When Sn2MnSe3S3 (Cm) (+1% biaxial strain in the (001) plane) is calculated with r2SCAN+rVV10, the distance from Se to its farthest first-shell neighbor is 2.674 Å.

We ran HSE06+D3 on Bi3SbSe2Te4 (#6) (+1% biaxial strain in the (010) plane) and found that its distance from Se to its farthest first-shell neighbor is 3.135 Å.

When TeSe (P1) is calculated with HSE06+D3, the distance from Se to its farthest first-shell neighbor is 2.592 Å.

When HgCd3Se4 (#6) (-2.4% biaxial strain in the (100) plane) is calculated with r2SCAN meta-GGA, the distance from Se to its farthest first-shell neighbor is 2.660 Å and the strain perpendicular to the (100) plane is 2.180 %.

When SrSn2Se3 (Immm) (+2.4% uniaxial strain along [010]) is calculated with HSE06 hybrid DFT, the distance from Se to its farthest first-shell neighbor is 3.125 Å and the average transverse strain is -0.240 %.

We ran DFT (PBEsol) on Cd4Pb2Se3Te3 (#8) (at 4.5 GPa) and found that its distance from Se to its farthest first-shell neighbor is 2.796 Å and its ΔV/V is -11.70 %.

We ran r2SCAN meta-GGA on Ge7Se6Te (#12) (at 1.5 GPa) and found that its distance from Se to its farthest first-shell neighbor is 2.871 Å and its ΔV/V is -2.446 %.

We ran r2SCAN meta-GGA on Sb4SeTe5 (Imm2) (at 3 GPa) and found that its distance from Se to its farthest first-shell neighbor is 3.081 Å and its ΔV/V is -5.713 %.

We ran HSE06 hybrid DFT on Sc3LaAs4Se4 (#6) (+1.5% biaxial strain in the (010) plane) and found that its distance from Se to its farthest first-shell neighbor is 3.411 Å and its strain perpendicular to the (010) plane is -0.968 %.

When Cd6S2Se3Te (#8) (-0.8% biaxial strain in the (001) plane) is calculated with HSE06 hybrid DFT, the distance from Se to its farthest first-shell neighbor is 2.684 Å and the strain perpendicular to the (001) plane is 0.926 %.

When Mo2ZrSe4Te2 (#8) (+3% biaxial strain in the (010) plane) is calculated with r2SCAN+rVV10, the distance from Se to its farthest first-shell neighbor is 2.736 Å and the strain perpendicular to the (010) plane is -1.209 %.

We ran r2SCAN+rVV10 on PdGeS2Se (#12) (+0.75% biaxial strain in the (010) plane) and found that its distance from Se to its farthest first-shell neighbor is 2.441 Å and its strain perpendicular to the (010) plane is -0.164 %.

When Pt2Zr2Se5Te3 (#6) (+0.8% uniaxial strain along [100]) is calculated with r2SCAN+rVV10, the distance from Se to its farthest first-shell neighbor is 2.820 Å and the average transverse strain is -0.186 %.

We ran HSE06 hybrid DFT on SnPb5S5Se (#6) (-1% uniaxial strain along [100]) and found that its distance from Se to its farthest first-shell neighbor is 3.049 Å.

When Ga4S4SeTe (C2/m) (at 6 GPa) is calculated with DFT (PBEsol), the distance from Se to its farthest first-shell neighbor is 2.954 Å and the ΔV/V is -7.395 %.

When Ti2ZrHfS4Se4 (#12) (at 1 GPa) is calculated with r2SCAN+D3(BJ), the distance from Se to its farthest first-shell neighbor is 2.652 Å and the ΔV/V is -2.819 %.

We ran HSE06 hybrid DFT on K2Se5 (#12) (at 4 GPa) and found that its distance from Se to its farthest first-shell neighbor is 2.623 Å and its ΔV/V is -14.03 %.

We ran HSE06+D3 on SeOH2 (#29) (at 6 GPa) and found that its distance from Se to its farthest first-shell neighbor is 1.482 Å and its ΔV/V is -25.41 %.

When TiSeS4 (#10) (-3.6% biaxial strain in the (100) plane) is calculated with HSE06+D3, the distance from Se to its farthest first-shell neighbor is 2.426 Å and the strain perpendicular to the (100) plane is 1.778 %.

When SiMnSe4 (C2/m) (-0.5% biaxial strain in the (100) plane) is calculated with rVV10, the distance from Se to its farthest first-shell neighbor is 2.505 Å and the strain perpendicular to the (100) plane is 0.752 %.

We ran r2SCAN+D3(BJ) on Sn4HfS8Se2 (#12) (+1.5% biaxial strain in the (001) plane) and found that its distance from Se to its farthest first-shell neighbor is 2.696 Å and its strain perpendicular to the (001) plane is -1.480 %.

We ran rVV10 on Pd2TeSeO6 (#8) (+1% uniaxial strain along [010]) and found that its distance from Se to its farthest first-shell neighbor is 1.877 Å and its average transverse strain is -0.239 %.

When TiSe3 (#63) (+2.4% biaxial strain in the (010) plane) is calculated with r2SCAN+D3(BJ), the distance from Se to its farthest first-shell neighbor is 3.119 Å and the strain perpendicular to the (010) plane is -1.025 %.

We ran HSE06 hybrid DFT on CdZn3Mg4Se8 (#5) (+1.5% uniaxial strain along [001]) and found that its distance from Se to its farthest first-shell neighbor is 2.640 Å and its average transverse strain is -0.495 %.

When TiSe5 (Cmcm) (at 0.5 GPa) is calculated with r2SCAN+D3(BJ), the distance from Se to its farthest first-shell neighbor is 2.923 Å and the ΔV/V is -1.675 %.

When SnZnCu2S3Se (#9) (+3% biaxial strain in the (001) plane) is calculated with r2SCAN meta-GGA, the distance from Se to its farthest first-shell neighbor is 2.593 Å and the strain perpendicular to the (001) plane is -2.564 %.

We ran r2SCAN meta-GGA on PbSnCs2Se6 (#1) and found that its distance from Se to its farthest first-shell neighbor is 2.827 Å.

We ran r2SCAN meta-GGA on Zn4TeSSe2 (#8) (+2.4% uniaxial strain along [010]) and found that its distance from Se to its farthest first-shell neighbor is 2.519 Å and its average transverse strain is -0.690 %.

When beta-SnSe (#63) (at 1 GPa) is calculated with r2SCAN+rVV10, the distance from Se to its farthest first-shell neighbor is 2.987 Å and the ΔV/V is -2.565 %.

We ran r2SCAN meta-GGA on Zr4PSe5 (C2/m) (+0.8% biaxial strain in the (001) plane) and found that its distance from Se to its farthest first-shell neighbor is 2.802 Å and its strain perpendicular to the (001) plane is -0.471 %.

When LuSe5 (Cmcm) (-3% biaxial strain in the (010) plane) is calculated with r2SCAN+D3(BJ), the distance from Se to its farthest first-shell neighbor is 2.981 Å and the strain perpendicular to the (010) plane is 0.875 %.

When Ge4SeTe3 (Pmc21) is calculated with r2SCAN+rVV10, the distance from Se to its farthest first-shell neighbor is 2.666 Å.